{"formula": "tetragonal CuAl2 (copper dialuminide)", "sg": "I4/mcm", "case": "freestanding 1.12 nm (101) film, 18 atomic layers, both faces Al-terminated and cut 0.34 Å above the next Cu layer, with 4.3 N atoms/nm² adsorbed in an ordered layer on the top face, 300 K, current along [1-1-1]", "xc": "r²SCAN", "remark": "not checked against measurements; partly reconstructed from the ideal cut", "ballistic-limit G/W (chemical potential shift Δμ = -0.2 eV) [G₀/nm]": 6.15, "ballistic-limit G/W (chemical potential shift Δμ = -0.1 eV) [G₀/nm]": 5.67, "ballistic-limit G/W (chemical potential shift Δμ = +0.1 eV) [G₀/nm]": 5.66, "ballistic-limit G/W (chemical potential shift Δμ = +0.2 eV) [G₀/nm]": 5.79}
{"formula": "tetragonal W2N (ditungsten nitride)", "sg": "I4_1/amd", "case": "freestanding 1.13 nm (101) film, 18 atomic layers, both faces W-terminated and cut 0.94 Å above the next N/W layer, 300 K, current along [1-1-1]", "xc": "RPBE on rescaled r²SCAN geometries", "remark": "not checked against measurements; functionals differ widely on its moments", "ballistic-limit G/W (chemical potential shift Δμ = -0.2 eV) [G₀/nm]": 5.47, "ballistic-limit G/W (chemical potential shift Δμ = -0.1 eV) [G₀/nm]": 6.10, "ballistic-limit G/W (chemical potential shift Δμ = +0.1 eV) [G₀/nm]": 5.85, "ballistic-limit G/W (chemical potential shift Δμ = +0.2 eV) [G₀/nm]": 5.52}
{"formula": "cubic Au (gold)", "sg": "Fm-3m", "case": "freestanding 1.19 nm (111) film, 5 atomic layers, with 6.8 F atoms/nm² adsorbed in an ordered layer on the top face, 300 K, current along [1-21]", "xc": "r²SCAN", "remark": "not checked against measurements", "ballistic electrical conductance per unit transverse length [G₀/nm]": 11.4, "G_ballistic/A [×10¹⁵ S/m²]": 0.742, "ballistic conductance per area normalized to the bulk value": 0.857, "ratio of electrical conductivity to that of the bulk for a common constant relaxation time": 0.719, "fraction of the adsorbate-free film's ballistic conductance along the same lattice direction": 0.862}
{"formula": "trigonal Al3 Pd2", "sg": "P-3m1", "case": "freestanding 0.44 nm (10-10) film, 4 atomic layers, both faces Al-terminated, 300 K, current along [1-210]", "xc": "PBEsol + non-self-consistent spin-orbit coupling on rescaled r²SCAN geometries", "remark": "not checked against measurements; very sensitive to the Fermi level", "ballistic-limit G/W (chemical potential shift Δμ = -0.2 eV) [G₀/nm]": 2.25, "ballistic-limit G/W (chemical potential shift Δμ = -0.1 eV) [G₀/nm]": 1.32, "ballistic-limit G/W (chemical potential shift Δμ = +0.1 eV) [G₀/nm]": 4.59, "ballistic-limit G/W (chemical potential shift Δμ = +0.2 eV) [G₀/nm]": 4.69}
{"formula": "TaP", "sg": "I41md", "case": "free-standing 3.04 nm thick (112) film, 28 atomic layers, unlike faces with the top one Ta-terminated, 300 K, current along [11-1]", "xc": "PBEsol on rescaled r²SCAN geometries", "remark": "not checked against measurements; functionals differ widely on its moments", "ballistic-limit G/W (chemical potential shift Δμ = -0.2 eV) [G₀/nm]": 4.13, "ballistic-limit G/W (chemical potential shift Δμ = -0.1 eV) [G₀/nm]": 4.36, "ballistic-limit G/W (chemical potential shift Δμ = +0.1 eV) [G₀/nm]": 4.30, "ballistic-limit G/W (chemical potential shift Δμ = +0.2 eV) [G₀/nm]": 5.42}
{"formula": "orthorhombic TiSi2 (titanium disilicide)", "sg": "Fddd", "case": "freestanding 2.98 nm (001) film, with a the shortest axis and c the longest, 14 atomic layers, with 5.1 F atoms/nm² adsorbed in an ordered layer on the top face, 300 K, current along [1-10]", "xc": "r²SCAN", "remark": "not checked against measurements", "ballistic-limit G/W (chemical potential shift Δμ = -0.2 eV) [G₀/nm]": 19.9, "ballistic-limit G/W (chemical potential shift Δμ = -0.1 eV) [G₀/nm]": 19.3, "ballistic-limit G/W (chemical potential shift Δμ = +0.1 eV) [G₀/nm]": 16.5, "ballistic-limit G/W (chemical potential shift Δμ = +0.2 eV) [G₀/nm]": 16.7}
{"formula": "cubic AuAl2 (purple plague)", "sg": "Fm-3m", "case": "freestanding 2.9 nm (100) film, 19 atomic layers, both faces Al-terminated, 300 K, current along [011]", "xc": "PBEsol on rescaled r²SCAN geometries", "remark": "not checked against measurements", "ballistic electrical conductance per unit transverse length [G₀/nm]": 27.8, "G_ballistic/A [×10¹⁵ S/m²]": 0.744, "ballistic conductance per area normalized to the bulk value": 1.04, "ratio of electrical conductivity to that of the bulk for a common constant relaxation time": 0.867}
{"formula": "cubic Al1 Mo3", "sg": "Pm-3n", "case": "freestanding 0.61 nm (110) film, 7 atomic layers, both faces Mo-terminated and cut 0.87 Å above the next Al layer, 300 K, current along [1-10]", "xc": "PBEsol on rescaled r²SCAN geometries", "remark": "not checked against measurements; functionals differ widely on its moments", "ballistic electrical conductance per unit transverse length [G₀/nm]": 4.43, "G_ballistic/A [×10¹⁵ S/m²]": 0.563, "ballistic conductance per area normalized to the bulk value": 1.16, "ratio of electrical conductivity to that of the bulk for a common constant relaxation time": 0.415}
{"formula": "cubic Mo (molybdenum)", "sg": "Im-3m", "case": "freestanding 4.91 nm (110) film, 22 atomic layers, 300 K, current along [1-1-1]", "xc": "RPBE on rescaled r²SCAN geometries", "remark": "not checked against measurements", "ballistic-limit G/W (chemical potential shift Δμ = -0.2 eV) [G₀/nm]": 72.9, "ballistic-limit G/W (chemical potential shift Δμ = -0.1 eV) [G₀/nm]": 75.3, "ballistic-limit G/W (chemical potential shift Δμ = +0.1 eV) [G₀/nm]": 81.4, "ballistic-limit G/W (chemical potential shift Δμ = +0.2 eV) [G₀/nm]": 89.3}
{"formula": "cubic Nb (niobium)", "sg": "Im-3m", "case": "freestanding 0.7 nm (110) film, 3 atomic layers, with 6.4 H atoms/nm² adsorbed in an ordered layer on the top face, 300 K, current along [001]", "xc": "PBEsol on rescaled r²SCAN geometries", "remark": "not checked against measurements", "ballistic electrical conductance per unit transverse length [G₀/nm]": 12.6, "G_ballistic/A [×10¹⁵ S/m²]": 1.41, "ballistic conductance per area normalized to the bulk value": 0.712, "ratio of electrical conductivity to that of the bulk for a common constant relaxation time": 0.643, "fraction of the adsorbate-free film's ballistic conductance along the same lattice direction": 0.771}
{"formula": "hexagonal NbSi2 (niobium disilicide)", "sg": "P6_222", "case": "freestanding 1.32 nm (0001) film, 6 atomic layers, 300 K, current along [10-10]", "xc": "PBEsol + non-self-consistent spin-orbit coupling on rescaled r²SCAN geometries", "remark": "not checked against measurements", "ballistic-limit G/W (chemical potential shift Δμ = -0.2 eV) [G₀/nm]": 7.64, "ballistic-limit G/W (chemical potential shift Δμ = -0.1 eV) [G₀/nm]": 8.07, "ballistic-limit G/W (chemical potential shift Δμ = +0.1 eV) [G₀/nm]": 7.47, "ballistic-limit G/W (chemical potential shift Δμ = +0.2 eV) [G₀/nm]": 7.63}
{"formula": "hexagonal Re (rhenium)", "sg": "P6_3/mmc", "case": "freestanding 0.67 nm (0001) film, 3 atomic layers, 300 K, current along [1-100]", "xc": "PBEsol + non-self-consistent spin-orbit coupling on rescaled r²SCAN geometries", "remark": "not checked against measurements", "ballistic electrical conductance per unit transverse length [G₀/nm]": 14.6, "G_ballistic/A [×10¹⁵ S/m²]": 1.69, "ballistic conductance per area normalized to the bulk value": 1.74, "ratio of electrical conductivity to that of the bulk for a common constant relaxation time": 1.75}
{"formula": "NbAs", "sg": "I41md", "case": "free-standing 2.95 nm thick (001) film, 20 atomic layers, unlike faces with the top one Nb-terminated, with 8.3 H atoms/nm² adsorbed in an ordered layer on the top face, 300 K, current along the more conductive in-plane <100> axis", "xc": "RPBE on rescaled r²SCAN geometries", "remark": "not checked against measurements; functionals differ widely on its moments", "ballistic electrical conductance per unit transverse length [G₀/nm]": 9.04, "G_ballistic/A [×10¹⁵ S/m²]": 0.236, "ballistic conductance per area normalized to the bulk value": 4.41, "ratio of electrical conductivity to that of the bulk for a common constant relaxation time": 3.47, "fraction of the adsorbate-free film's ballistic conductance along the same lattice direction": 1.25}
{"formula": "cubic Al3Sc (scandium trialuminide)", "sg": "Pm-3m", "case": "freestanding 1.3 nm (110) film, 9 atomic layers, both faces Al-terminated, with 4.2 N atoms/nm² adsorbed in an ordered layer on the top face, 300 K, current along [001]", "xc": "r²SCAN", "remark": "not checked against measurements", "ballistic-limit G/W (chemical potential shift Δμ = -0.2 eV) [G₀/nm]": 8.65, "ballistic-limit G/W (chemical potential shift Δμ = -0.1 eV) [G₀/nm]": 8.31, "ballistic-limit G/W (chemical potential shift Δμ = +0.1 eV) [G₀/nm]": 7.10, "ballistic-limit G/W (chemical potential shift Δμ = +0.2 eV) [G₀/nm]": 7.12}
{"formula": "cubic CoSi (cobalt monosilicide)", "sg": "P2_13", "case": "freestanding 1.75 nm (100) film, 32 atomic layers, both faces Co/Si-terminated and cut 0.87 Å above the next Co/Si layer, with 5.2 H atoms/nm² adsorbed in an ordered layer on the top face, 300 K, current along the more conductive in-plane <100> axis", "xc": "r²SCAN", "remark": "not checked against measurements; magnetic here, unlike the bulk, perhaps spuriously; functionals differ widely on its moments", "ballistic-limit G/W (chemical potential shift Δμ = -0.2 eV) [G₀/nm]": 5.10, "ballistic-limit G/W (chemical potential shift Δμ = -0.1 eV) [G₀/nm]": 4.03, "ballistic-limit G/W (chemical potential shift Δμ = +0.1 eV) [G₀/nm]": 4.31, "ballistic-limit G/W (chemical potential shift Δμ = +0.2 eV) [G₀/nm]": 4.43}
{"formula": "trigonal Ta2N (ditantalum nitride)", "sg": "P-3m1", "case": "freestanding 0.98 nm (0001) film, 6 atomic layers, both faces Ta-terminated and cut 1.26 Å above the next N layer, 300 K, current along [11-20]", "xc": "RPBE on rescaled r²SCAN geometries", "remark": "not checked against measurements", "ballistic electrical conductance per unit transverse length [G₀/nm]": 7.64, "G_ballistic/A [×10¹⁵ S/m²]": 0.599, "ballistic conductance per area normalized to the bulk value": 0.882, "ratio of electrical conductivity to that of the bulk for a common constant relaxation time": 0.707}
{"formula": "cubic Al1 Os1", "sg": "Pm-3m", "case": "freestanding 2.33 nm (110) film, 11 atomic layers, 300 K, current along [1-10]", "xc": "PBEsol + non-self-consistent spin-orbit coupling on rescaled r²SCAN geometries", "remark": "not checked against measurements", "ballistic electrical conductance per unit transverse length [G₀/nm]": 25.4, "G_ballistic/A [×10¹⁵ S/m²]": 0.845, "ballistic conductance per area normalized to the bulk value": 0.676, "ratio of electrical conductivity to that of the bulk for a common constant relaxation time": 0.519}
{"formula": "hexagonal Al3 Ir1", "sg": "P6_3/mmc", "case": "freestanding 0.83 nm (10-10) film, 7 atomic layers, both faces Al-terminated, 300 K, current along [0001]", "xc": "RPBE on rescaled r²SCAN geometries", "remark": "not checked against measurements", "ballistic electrical conductance per unit transverse length [G₀/nm]": 1.79, "G_ballistic/A [×10¹⁵ S/m²]": 0.164, "ballistic conductance per area normalized to the bulk value": 0.436, "ratio of electrical conductivity to that of the bulk for a common constant relaxation time": 0.264}
{"formula": "cubic TiN (titanium nitride)", "sg": "Fm-3m", "case": "freestanding 5.08 nm (100) film, 24 atomic layers, 300 K, current along [011]", "xc": "PBEsol on rescaled r²SCAN geometries", "remark": "not checked against measurements", "ballistic electrical conductance per unit transverse length [G₀/nm]": 80.0, "G_ballistic/A [×10¹⁵ S/m²]": 1.23, "ballistic conductance per area normalized to the bulk value": 0.969, "ratio of electrical conductivity to that of the bulk for a common constant relaxation time": 0.930}
{"formula": "PtSi", "sg": "Pnma", "case": "free-standing 1.68 nm thick (100) film, 24 atomic layers, both faces Si-terminated and cut 0.96 Å above the next Pt layer, 300 K, current along [001]", "xc": "PBEsol + non-self-consistent spin-orbit coupling on rescaled r²SCAN geometries", "remark": "not checked against measurements", "ballistic-limit G/W (chemical potential shift Δμ = -0.2 eV) [G₀/nm]": 5.73, "ballistic-limit G/W (chemical potential shift Δμ = -0.1 eV) [G₀/nm]": 6.17, "ballistic-limit G/W (chemical potential shift Δμ = +0.1 eV) [G₀/nm]": 7.33, "ballistic-limit G/W (chemical potential shift Δμ = +0.2 eV) [G₀/nm]": 7.45}
{"formula": "tetragonal Al3 Ru2", "sg": "I4/mmm", "case": "freestanding 1.86 nm (101) film, 31 atomic layers, both faces Al-terminated and cut 0.58 Å above the next Al layer, 300 K, current along [1-1-1]", "xc": "r²SCAN", "remark": "not checked against measurements", "ballistic electrical conductance per unit transverse length [G₀/nm]": 6.38, "G_ballistic/A [×10¹⁵ S/m²]": 0.265, "ballistic conductance per area normalized to the bulk value": 0.811, "ratio of electrical conductivity to that of the bulk for a common constant relaxation time": 0.547}
{"formula": "hexagonal Os (osmium)", "sg": "P6_3/mmc", "case": "freestanding 0.65 nm (0001) film, 3 atomic layers, with 7.7 Cl atoms/nm² adsorbed in an ordered layer on the top face, 300 K, current along [11-20]", "xc": "RPBE on rescaled r²SCAN geometries", "remark": "not checked against measurements; the adsorbed atoms are so close that they probably repel and overlap", "ballistic-limit G/W (chemical potential shift Δμ = -0.2 eV) [G₀/nm]": 9.45, "ballistic-limit G/W (chemical potential shift Δμ = -0.1 eV) [G₀/nm]": 9.13, "ballistic-limit G/W (chemical potential shift Δμ = +0.1 eV) [G₀/nm]": 9.36, "ballistic-limit G/W (chemical potential shift Δμ = +0.2 eV) [G₀/nm]": 9.58}
{"formula": "hexagonal Ru (ruthenium)", "sg": "P6_3/mmc", "case": "freestanding 0.68 nm (11-20) film, 5 atomic layers, with 5 H atoms/nm² adsorbed in an ordered layer on the top face, 300 K, current along [0001]", "xc": "PBEsol on rescaled r²SCAN geometries", "remark": "not checked against measurements; functionals differ widely on its moments", "ballistic-limit G/W (chemical potential shift Δμ = -0.2 eV) [G₀/nm]": 9.50, "ballistic-limit G/W (chemical potential shift Δμ = -0.1 eV) [G₀/nm]": 10.4, "ballistic-limit G/W (chemical potential shift Δμ = +0.1 eV) [G₀/nm]": 9.90, "ballistic-limit G/W (chemical potential shift Δμ = +0.2 eV) [G₀/nm]": 11.0}
{"formula": "cubic Nb3Al (triniobium aluminide)", "sg": "Pm-3n", "case": "freestanding 0.72 nm (100) film, 5 atomic layers, both faces Al/Nb-terminated, 300 K, current along the less conductive in-plane <100> axis", "xc": "r²SCAN", "remark": "not checked against measurements; magnetic here, unlike the bulk, perhaps spuriously; functionals differ widely on its moments", "ballistic-limit G/W (chemical potential shift Δμ = -0.2 eV) [G₀/nm]": 5.75, "ballistic-limit G/W (chemical potential shift Δμ = -0.1 eV) [G₀/nm]": 5.94, "ballistic-limit G/W (chemical potential shift Δμ = +0.1 eV) [G₀/nm]": 3.30, "ballistic-limit G/W (chemical potential shift Δμ = +0.2 eV) [G₀/nm]": 3.47}
{"formula": "Pt2Al3", "sg": "P-3m1", "case": "free-standing 0.85 nm thick (01-12) film, 12 atomic layers, 300 K, current along [2-1-10]", "xc": "PBEsol + non-self-consistent spin-orbit coupling on rescaled r²SCAN geometries", "remark": "not checked against measurements", "ballistic-limit G/W (chemical potential shift Δμ = -0.2 eV) [G₀/nm]": 5.42, "ballistic-limit G/W (chemical potential shift Δμ = -0.1 eV) [G₀/nm]": 5.43, "ballistic-limit G/W (chemical potential shift Δμ = +0.1 eV) [G₀/nm]": 5.15, "ballistic-limit G/W (chemical potential shift Δμ = +0.2 eV) [G₀/nm]": 4.34}
{"formula": "orthorhombic PdSi (palladium monosilicide)", "sg": "Pnma", "case": "freestanding 1.84 nm (001) film, 24 atomic layers, both faces Si-terminated and cut 0.73 Å above the next Pd layer, 300 K, current along [100]", "xc": "PBEsol + non-self-consistent spin-orbit coupling on rescaled r²SCAN geometries", "remark": "not checked against measurements", "ballistic-limit G/W (chemical potential shift Δμ = -0.2 eV) [G₀/nm]": 9.69, "ballistic-limit G/W (chemical potential shift Δμ = -0.1 eV) [G₀/nm]": 9.33, "ballistic-limit G/W (chemical potential shift Δμ = +0.1 eV) [G₀/nm]": 11.8, "ballistic-limit G/W (chemical potential shift Δμ = +0.2 eV) [G₀/nm]": 13.2}
{"formula": "TiAl", "sg": "P4/mmm", "case": "free-standing 1.83 nm thick (110) film, indices of the four-atom cell, 13 atomic layers, both faces Al-terminated, 300 K, current along [001]", "xc": "r²SCAN", "remark": "not checked against measurements; magnetic here, unlike the bulk, perhaps spuriously; functionals differ widely on its moments", "ballistic-limit G/W (chemical potential shift Δμ = -0.2 eV) [G₀/nm]": 11.1, "ballistic-limit G/W (chemical potential shift Δμ = -0.1 eV) [G₀/nm]": 11.5, "ballistic-limit G/W (chemical potential shift Δμ = +0.1 eV) [G₀/nm]": 14.3, "ballistic-limit G/W (chemical potential shift Δμ = +0.2 eV) [G₀/nm]": 16.4}
{"formula": "HfSi2", "sg": "Cmcm", "case": "free-standing 2.43 nm thick (010) film, 16 atomic layers, both faces Si-terminated and cut 2.10 Å above the next Hf layer, 300 K, current along [100]", "xc": "PBEsol + non-self-consistent spin-orbit coupling on rescaled r²SCAN geometries", "remark": "not checked against measurements", "ballistic electrical conductance per unit transverse length [G₀/nm]": 12.2, "G_ballistic/A [×10¹⁵ S/m²]": 0.390, "ballistic conductance per area normalized to the bulk value": 1.06, "ratio of electrical conductivity to that of the bulk for a common constant relaxation time": 0.909}
{"formula": "tetragonal Al3 Hf1", "sg": "I4/mmm", "case": "freestanding 1.11 nm (001) film, D022 structure, 5 atomic layers, both faces Al-terminated, 300 K, current along [110]", "xc": "r²SCAN", "remark": "not checked against measurements", "ballistic electrical conductance per unit transverse length [G₀/nm]": 6.60, "G_ballistic/A [×10¹⁵ S/m²]": 0.462, "ballistic conductance per area normalized to the bulk value": 0.993, "ratio of electrical conductivity to that of the bulk for a common constant relaxation time": 0.672}
{"formula": "tetragonal NbP (niobium phosphide)", "sg": "I4_1md", "case": "freestanding 1.09 nm (112) film, 10 atomic layers, unlike faces with the top one Nb-terminated, with 3.4 O atoms/nm² adsorbed in an ordered layer on the top face, 300 K, current along [11-1]", "xc": "PBEsol + non-self-consistent spin-orbit coupling on rescaled r²SCAN geometries", "remark": "not checked against measurements", "ballistic electrical conductance per unit transverse length [G₀/nm]": 2.29, "G_ballistic/A [×10¹⁵ S/m²]": 0.163, "ballistic conductance per area normalized to the bulk value": 4.63, "ratio of electrical conductivity to that of the bulk for a common constant relaxation time": 2.64}
{"formula": "Rh", "sg": "Fm-3m", "case": "free-standing 1.21 nm thick (110) film, 9 atomic layers, with 9.8 F atoms/nm² adsorbed in an ordered layer on the top face, 300 K, current along [1-10]", "xc": "r²SCAN", "remark": "not checked against measurements; magnetic here, unlike the bulk, perhaps spuriously; functionals differ widely on its moments", "ballistic electrical conductance per unit transverse length [G₀/nm]": 22.3, "G_ballistic/A [×10¹⁵ S/m²]": 1.43, "ballistic conductance per area normalized to the bulk value": 0.617, "ratio of electrical conductivity to that of the bulk for a common constant relaxation time": 0.446, "majority-spin fraction of the ballistic conductance [%]": 54, "fraction of the adsorbate-free film's ballistic conductance along the same lattice direction": 0.856}
{"formula": "orthorhombic IrSi (iridium monosilicide)", "sg": "Pnma", "case": "freestanding 1.26 nm (001) film, 16 atomic layers, both faces Si-terminated and cut 0.89 Å above the next Ir layer, 300 K, current along [010]", "xc": "PBEsol on rescaled r²SCAN geometries", "remark": "not checked against measurements", "ballistic-limit G/W (chemical potential shift Δμ = -0.2 eV) [G₀/nm]": 10.2, "ballistic-limit G/W (chemical potential shift Δμ = -0.1 eV) [G₀/nm]": 10.3, "ballistic-limit G/W (chemical potential shift Δμ = +0.1 eV) [G₀/nm]": 12.1, "ballistic-limit G/W (chemical potential shift Δμ = +0.2 eV) [G₀/nm]": 11.7}